First-principles data

Compound & Space group & Functional & Formation energy [eV per atom] \\
\hline
trigonal TiSn$_{2}$S$_{6}$ & P-3m1, no. 164 & optB88-vdW & -0.80 \\